A Ga atom (neighbours O at 1.84, 1.90 and 1.92 Å; H at 1.61 Å; nearest metal Zn at 3.08 Å; 1.62 Å from the defect) at an O vacancy holding two H (charge 0; as two H on metals; the missing O was bonded to 2 Ga and 1 Zn; nearest metals Zn at 1.8 Å, Ga at 2.0 Å, Ga at 2.2 Å, In at 3.6 Å and Zn at 3.7 Å) in melt-quenched amorphous InGaZnO4 (quench rate 270 K/ps) was studied in r²SCAN (remark: not checked against measurements; a learned potential made the glass; includes a lasting rearrangement of the glass; with the core hole its sign may differ), where its initial-state Ga 1s binding-energy shift (relative to its element's mean in the defect-free film) equals 0.19 eV and its initial-state Ga 1s binding-energy shift (relative to the same atom without the defect) equals -0.31 eV.